When a C atom (bonded to H, O and 2 C) of intact adsorbed iPrOH on F/a-Al₂O₃ at 7.2 F atoms nm⁻² (at a coverage of 0.90/nm²) is calculated with HSE06 ΔSCF on r2SCAN+rVV10 geometries (remark: not checked against measurements; one small patch, and a learned potential made the glass; the surface is metastable, as it has a lower form), the core-level C 1s binding-energy shift (relative to C bonded to H, O and 2 C in gaseous iPrOH) is 1.25 eV.